Mg6TeS5 (Cm, monoclinic) by r2SCAN+D3(BJ) → cell volume per atom 25 Å^3/atom
SrBi2HfO6 (R3), at 9 GPa by r2SCAN+D3(BJ) → calculated minimum direct band gap 3.460 eV
BeH2 (I-42d), -3.6% uniaxial strain along [100] by GW (G₀W₀@HSE06) → calculated energy gap 7.7 eV
Ca2CdS3 (Immm, orthorhombic) by vdW-DF3-opt2 (remark: without LO-TO splitting) → maximum zone-center phonon frequency (no LO-TO splitting) 418 cm⁻¹
BaIn2Ga2 (I4/mmm, tetragonal), at 4 GPa by HSEsol+SOC → cell volume per atom 23 Å^3/atom
YPd2Al (P63/mmc, hexagonal), at 9 GPa by optB86b-vdW → cell volume per atom 17 Å^3/atom
PdInAu2Sn2 (R3m, rhombohedral) by PBEsol → ΔHf -0.2 eV per atom
Zn2Ga2Sn (P-3m1, trigonal) by PET-OMat-S (machine-learned potential) (remark: without LO-TO splitting) → maximum zone-center phonon frequency (no LO-TO splitting) 146 cm⁻¹
KRbAl2S4 (Pm, monoclinic) by PBEsol → conduction-band effective mass 0.37 m_0
MgDyAlPb2 (P3m1, trigonal) by r2SCAN → calculated energy gap 0.0 eV
K2OsO2Cl4 (I4/mmm, tetragonal) by MS0 → ΔHf -1.3 eV per atom
Ga3AlPSb3 (Amm2), on the lattice of Ga3AlPAs3 by r2SCAN (remark: without LO-TO splitting) → maximum zone-center phonon frequency (no LO-TO splitting) 435 cm⁻¹
IrPt2Sn (P4/mmm) by PBEsol → Debye characteristic temperature from elastic data 311.0 K
TiCr3N4 (Pm-3m, cubic) by BEEF-vdW (remark: not the ground state; doubtful: the cell and its end members may not have kept one structure) → energy of mixing ΔE_mix (reference states: TiN and CrN, both in space group Fm-3m) -40.85 meV atom⁻¹
HfRuRhGa (F-43m, cubic) by PBEsol (remark: without LO-TO splitting) → maximum zone-center phonon frequency (no LO-TO splitting) 214 cm⁻¹
CdZn3W4O16 (P2), +2% biaxial strain in the (100) plane, other dimensions held by PBEsol (remark: without LO-TO splitting) → maximum zone-center phonon frequency (no LO-TO splitting) 863 cm⁻¹
Ir8CoRu (P4/m, tetragonal) by MACE-MPA-0 (machine-learned potential) → compression modulus 393 GPa
Ba2SnTe3 (P-3m1, trigonal) by PET-OMat-S (machine-learned potential) → lowest optical-branch frequency at the BZ center (negative for an imaginary mode) 32.30 cm⁻¹
Mg2HgZn5S8 (P3m1, trigonal) by PBEsol → stiffness matrix element C13 45.15 GPa, stiffness matrix element C33 129.0 GPa, stiffness matrix element C44 19.36 GPa, polycrystalline Poisson's ratio ν (Hill average) 0.339, aggregate compressional wave velocity VP 4.958 km/s, vt (polycrystal) 2.445 km/s
W3Pt6Co2Cu (Cmmm, orthorhombic) by PBEsol → magnetization M 0.4 Bohr magnetons per atom
MoPt2 (Fd-3m, cubic) by r2SCAN-L (remark: doubtful) → near-Fermi-level density of states (DOS, window half-width ≈ 0.2 eV) 0.533 states/eV per atom
hexagonal Pd2Ge (P-62m) by LDA → ΔHf -0.6 eV per atom
Y2RuP (Amm2) by PET-OMAD-S (machine-learned potential) (remark: without LO-TO splitting) → maximum zone-center phonon frequency (no LO-TO splitting) 307 cm⁻¹
Nb2Mo4RuPt (Pmmm) by PBEsol → compression modulus 266 GPa
GaAl2N3 (P-3m1, trigonal), [0001], [1-100] shear strain component = +3.6% by PBEsol → strain energy per atom 5.693 meV atom⁻¹, shear stress 5.843 GPa
CdCuZn2 (P4/mmm) by HSE03 → near-Fermi-level density of states (DOS, window half-width ≈ 0.2 eV) 0.164 states/eV per atom
W3VC4 (P-6m2, hexagonal) by PET-OMat-S (machine-learned potential) → GH 230.6 GPa, E_Hill 568.3 GPa, stiffness matrix element C11 649.2 GPa, stiffness matrix element C12 186.8 GPa, stiffness matrix element C13 170.4 GPa, stiffness matrix element C33 852.1 GPa
CaTiNiAs2 (I-4m2, tetragonal) by r2SCAN → ρ 5.180 g/cm³, ⟨dNN⟩ 2.606 Å, a 3.908 Å, cell length c 12.45 Å, ⟨dNN⟩ (Ca site, 8-fold coordination) 3.205 Å
Ca4NPTe (Cmcm, orthorhombic), with the lattice vectors of Ca4NAsTe by r2SCAN+rVV10 → calculated energy gap 1.0 eV
TaRu5Si4 (P4/mmm, tetragonal), at 8 GPa by PET-MAD-S 1.6 (machine-learned potential) (remark: without LO-TO splitting) → maximum zone-center phonon frequency (no LO-TO splitting) 455 cm⁻¹
Pb2CuO2F2 (I4/mmm, tetragonal) by vdW-DF2 → near-Fermi-level density of states (DOS, window half-width ≈ 0.2 eV) 0.130 states/eV per atom
CoInSi (P21/m, monoclinic), (010) in-plane biaxial strain of +2% by HSE06 → calculated energy gap 0.0 eV